DFT results

Within r²SCAN, V₃Cr₄ (R-3) (+1% [0001] uniaxial strain) is found to have a unit-cell parameter a of 10.74 Å, a c-axis lattice parameter of 5.045 Å, a mass per unit volume of 7.133 g/cm³, a mean nearest-neighbor separation of 2.473 Å, a shortest Cr nearest-neighbour distance of 2.468 Å and a longest Cr–X distance (X = first-shell neighbor) of 2.528 Å.

CdMnTe₂ (Cm) was studied in vdW-DF-cx+U, where its magnetic moment equals 0.00 μ_B/atom.

Within evGW0@r2SCAN, CsAlS₂ (C2/c) (-2.25% [010] uniaxial strain) is found to have a computed bandgap energy of 5.67 eV.

C₆F₄Br₂ (P2₁/c) was studied in r2SCAN+D3(BJ)-ATM, where its heat of formation equals -0.65 eV/atom.

Rb₂VBr₅ (I4mm) (-2.4% [001] uniaxial strain) was studied in LDA, where its magnetic moment equals 0.25 μ_B/atom.

Within PBEsol, BaZrAs2 (P63/mmc) (+0.5% biaxial strain in the (10-10) plane) is found to have an average DOS within approximately ±0.2 eV of the Fermi level of 0.208 states/eV per atom, a strain energy of 0.454 meV per atom and a half-trace of the in-plane stress tensor (compression negative) of 0.585 GPa.

Within r2SCAN+rVV10, C₂Br₆Zn (P2₁/c) (at p = 2 GPa) is found to have a hole effective mass (harmonic mean over directions) of 1.099 mₑ.

RhFeNi₂O₆ (R3) (R3 ordering, 100% unlike pairs) was studied in HSE06 (remark: doubtful: the run may have ended in a false, metastable or unconverged electronic or spin state), where its highest spin moment of any atom equals 4.094 μ_B.

PtInPb (P4/nmm) was studied in PBEsol, where its atomic volume equals 23.4 Å³ per atom.

Within BLYP, HfIr (P4/mmm) is found to have a C44 of 50.54 GPa.

Within TASK, Cd2Hg4S3Se3 (P3m1) (+1.2% biaxial strain in the (0001) plane) is found to have a computed direct gap Eg,dir of 0.475 eV.

Within HSEsol, Pb₂ZrSnO₆ (P4mm) (at the lattice parameters of Pb₂ZrTiO₆) is found to have a computed direct gap Eg,dir of 3.963 eV.

Within MACE-MPA-0 (machine-learned potential), Be₂HgZnS₄ (Cm) (remark: without LO-TO splitting) is found to have a highest optical phonon frequency at Γ of 541 1/cm.

Mg3Al2S6 (R3) (on the lattice of Mg3Al2Se6) was studied in r2SCAN0, where its computed bandgap energy equals 4.59 eV.

Within PET-OMat-S (machine-learned potential), TaMnIrNi (Pmmm) is found to have an atomic volume of 13.8 Å³ per atom.

Within r²SCAN, Hf2Nb3RuN6 (Amm2) is found to have a heat of formation of -1.09 eV/atom.

Li₄CuBr₅ (R3m) was studied in PET-MAD-S 1.6 (machine-learned potential), where its arithmetic mean of the Voigt and Reuss shear moduli equals 7.53 GPa, its Hill Young's modulus EH equals 20.55 GPa, its C11 equals 39.37 GPa, its C12 equals 21.37 GPa, its C13 equals 16.41 GPa and its C33 equals 39.61 GPa.

NiCrSb2 (P63/mmc) (on the lattice of NiWSb2) was studied in MACE-MPA-0 (machine-learned potential), where its arithmetic mean of the Voigt and Reuss shear moduli equals 24.39 GPa, its Hill Young's modulus EH equals 64.43 GPa, its C11 equals 81.36 GPa, its C12 equals 37.98 GPa, its C13 equals 57.53 GPa and its C33 equals 75.77 GPa.

Within HSE06+D3(BJ), Zr₃Hf₂S₇Se₃ (P3m1) is found to have a computed direct gap Eg,dir of 1.456 eV.

Within mBEEF, SrSiTaVO₈ (P3) is found to have a heat of formation of -2.92 eV/atom.

Cs2RhCl5 (P4/mmm) was studied in HSE06, where its magnetic moment equals 0.00 μ_B/atom.

CsAlAsH (P3m1) (+0.8% isotropic strain within the (0001) plane) was studied in LDA, where its atomic volume equals 23.5 Å³ per atom.

Hf2InO (P63/mmc) was studied in SevenNet-0 (machine-learned potential) (remark: doubtful: it relaxed to a cell whose proportions differ from the given one's by over 8%), where its arithmetic mean of the Voigt and Reuss shear moduli equals 34.59 GPa, its Hill Young's modulus EH equals 96.96 GPa, its C11 equals 223.7 GPa, its C12 equals 128.8 GPa, its C13 equals 156.2 GPa and its C33 equals 164.4 GPa.

V3Fe4 (I4/mmm) (-2% biaxial strain in the (001) plane) was studied in PET-OMat-S (machine-learned potential), where its strain energy equals 8.852 meV per atom and its half-trace of the in-plane stress tensor (compression negative) equals -5.721 GPa.

Within PBEsol, La₂Pd₃CuIn₄ (P-4m2) is found to have a heat of formation of -0.57 eV/atom.

Within vdW-DF, C₂₄H₁₂Cl₄N₄O₂S₈ (P-1) (at p = 2 GPa) is found to have an average DOS within approximately ±0.4 eV of the Fermi level of 0.073 states/eV per atom.

Within MACE-MPA-0 (machine-learned potential), Hf₂TiCrN₄ (P2/m) is found to have an atomic volume of 10.4 Å³ per atom.

Within HSE06+D3, C4H3N3 (Pc) is found to have a computed bandgap energy of 5.46 eV.

Y₅ScFe₂O₂ (Amm2) (at the lattice parameters of Y₅ScGa₂O₂) was studied in HSE06, where its average DOS within approximately ±0.2 eV of the Fermi level equals 0.460 states/eV per atom, its spin polarization near EF equals 20.32 % and its highest spin moment of any atom equals 2.997 μ_B.

TeO2 (Ima2) (+3% shear strain between [001] and [100]) was studied in PBEsol, where its hole effective mass (harmonic mean over directions) equals 1.333 mₑ, its strain energy equals 0.605 meV per atom and its σ_shear equals 0.410 GPa.

Within AK13, BeMg3S4 (P-43m) is found to have a computed bandgap energy of 5.74 eV.

In₂BiSbO₈ (Immm) was studied in MACE-MPA-0 (machine-learned potential), where its atomic volume equals 13.4 Å³ per atom.